First-principles data

Within MACE-MPA-0+D3(BJ) (machine-learned potential), HfVO4 [Pmmn] (at 8 GPa) is found to have a V/N of 9.8 Å³ per atom.